First-principles data

* Ga9Pd2Ca3(123) surface in No. 71: r2SCAN surface energy σ 0.99 J/m²